Simulation summary

GaN(10-10) with each surface Ga terminated by one F and each surface N by one H, etch step *NH + HI(g) → I (on 1 Ga) + *NH-H (HI splitting its H-I bond), supercell cross-section 0.99 nm²; HSE06-D3(BJ)//r2SCAN+rVV10 (remark: not checked against measurements); activation barrier (from the adsorbed state) 2.07 eV; transition-state energy (relative to the separated reactants) 1.52 eV; reverse barrier 0.72 eV; overall barrier (largest rise from any state to a later one) 2.07 eV
α-cristobalite SiO2(101) with 4.9 single silanols per nm², reaction O-SiH3* + tBuOH → O-SiH2(OtBu)* + H2 (co-reactant's ligand exchange; following O-H* + SiH3(NiPr2) → O-SiH3* + HNiPr2; the grafted Si is bonded to one O of the surface), 1.63 nm² cell; transition-state theory on HSE06-D3(BJ)//r2SCAN+rVV10 (remark: r2SCAN+rVV10 missed its lab check on barriers; a higher saddle may lie on the way); log10 of the rate constant of crossing the barrier in s⁻¹ (from the adsorbed state, 100 °C) -9.0; log10 of the rate constant of crossing the barrier in s⁻¹ (from the adsorbed state, 200 °C) -4.8; log10 of the rate constant of crossing the barrier in s⁻¹ (from the adsorbed state, 300 °C) -2.0; log10 of the rate constant of crossing the barrier in s⁻¹ (from the adsorbed state, 400 °C) -0.1